First-principles data

With DFT (r2SCAN), we obtain for W4Cr3ReSn4 (space group Amm2, no. 38) a density of states within about 0.4 eV of the Fermi energy of 0.465 states/eV per atom.

Calculations on Nb2CoIrNi8 (space group P-4m2, no. 115) (+1.6% strain along [100], no Poisson relaxation) with DFT (r2SCAN) yield a density of states within about 0.4 eV of the Fermi energy of 0.758 states/eV per atom, an electron spin polarization in an energy window around EF of -23.75 % and a maximum local spin moment of 1.845 μB.